DFT results

Calculations on As4Se2S3 (C2/c, #15) with LDA yield an electron effective mass of 0.53 electron masses. Calculations on cadmium(II) sulfide (P63mc, #186) with LDA yield an electron effective mass of 0.12 electron masses. Measurements on CdS (wurtzite, P63mc) find an electron mass of 0.205 m_e (single crystal, exciton magneto-absorption). With PBEsol, we obtain for Li5NCl2 (Immm, #71) an electron effective mass of 0.43 electron masses. With r2SCAN+D4, we obtain for C14H18Br2At2N2 (P-1, #2) (remark: doubtful) an electron effective mass of 4.61 electron masses. Calculations on InAl6P7 (R3m, #160) (-2% uniaxial strain along [11-20]) with r2SCAN yield an electron effective mass of 0.34 electron masses. Calculations on Au2CdGeS4 (Pmn21) (-0.8% biaxial strain in the (100) plane) with PBEsol yield an electron effective mass of 0.47 electron masses. With PBEsol, we obtain for In2Ga5P7 (R3m) an electron effective mass of 0.16 electron masses. Calculations on CsY2TlS4 (P-6m2, #187) with WC yield an electron effective mass of 0.72 electron masses.